{"formula": "amorphous HfO2 surface with an OH density of 6.7 nm⁻²", "case": "reaction O-H* + HfCl4 → O-HfCl3* + HCl at a full inhibitor layer of butylamine (bound by BuNH2 + OH* → C4H10N* + H2O; 4.2 per nm²), lateral cell area 1.19 nm², under 10 Pa of gas", "xc": "transition-state theory on HSE06-D3(BJ)//r2SCAN+rVV10", "remark": "not checked against measurements; from a constrained structure, not a true saddle; one patch of a glass that a learned potential made; the top may be a constrained point on the way into the layer; with estimated vibrations", "log₁₀ of the net reaction rate per surface site (s⁻¹) at 150 °C, side reactions ignored": 3.2, "log₁₀ of the net reaction rate per surface site (s⁻¹) at 250 °C, side reactions ignored": 2.4, "log₁₀ of the net reaction rate per surface site (s⁻¹) at 350 °C, side reactions ignored": 1.8}
{"formula": "amorphous Al2O3 with 7.2 OH per nm²", "case": "reaction O-H* + MoO2Cl2 → O-MoO2Cl* + HCl at a full inhibitor layer of methanesulfonic acid (bound by MeSO3H + OH* → CH3SO3* + H2O; 3.6 per nm²), 1.11 nm² cell, gas at 10 Pa", "xc": "transition-state theory on HSE06-D3(BJ)//r2SCAN+rVV10", "remark": "not checked against measurements; one patch of a glass that a learned potential made; the slab has a lower form; with estimated vibrations", "log₁₀ of the net reaction rate per surface site (s⁻¹) at 250 °C, side reactions ignored": -11.5, "log₁₀ of the net reaction rate per surface site (s⁻¹) at 400 °C, side reactions ignored": -9.0, "log₁₀ of the net reaction rate per surface site (s⁻¹) at 550 °C, side reactions ignored": -7.3}
{"formula": "bare Cu(111)", "case": "reaction HfCp(NMe2)3 → C11H22HfN3* + H* (by C-H scission; HfCp(NMe2)3 = (cyclopentadienyl)tris(dimethylamido)hafnium) at a full inhibitor layer of pivalic acid (bound by tBuCOOH → C5H9O2* + ½ H2; 3.4 per nm²), 1.48 nm² cell, gas at 10 Pa", "xc": "transition-state theory on optB88-vdW//r2SCAN+rVV10", "remark": "not checked against measurements; a product has no bond to the surface, and might desorb; an unconfirmed saddle; assumes that the H is carried off; the inhibitors move aside, over an unknown barrier; with estimated vibrations", "log₁₀ of the net reaction rate per surface site (s⁻¹) at 150 °C, side reactions ignored": -11.5, "log₁₀ of the net reaction rate per surface site (s⁻¹) at 250 °C, side reactions ignored": -9.8, "log₁₀ of the net reaction rate per surface site (s⁻¹) at 350 °C, side reactions ignored": -8.6}
{"formula": "bare Ru(0001) surface", "case": "reaction Ru(tmm)(CO)3 → C7H5O3Ru* + H* (by C-H scission; Ru(tmm)(CO)3 = tricarbonyl(trimethylenemethane)ruthenium) at a full inhibitor layer of pivalic acid (bound by tBuCOOH → C5H9O2* + ½ H2; 3.8 per nm²), less one molecule per cell,, lateral cell area 1.57 nm², under 10 Pa of gas", "xc": "transition-state theory on r2SCAN+rVV10", "remark": "not checked against measurements; assumes that the H is carried off; from a constrained structure, not a true saddle; the inhibitors move aside, over an unknown barrier; the top may be a constrained point on the way into the layer; with estimated vibrations", "log₁₀ of the net reaction rate per surface site (s⁻¹) at 150 °C, side reactions ignored": -1.4, "log₁₀ of the net reaction rate per surface site (s⁻¹) at 250 °C, side reactions ignored": -1.5, "log₁₀ of the net reaction rate per surface site (s⁻¹) at 350 °C, side reactions ignored": -1.5}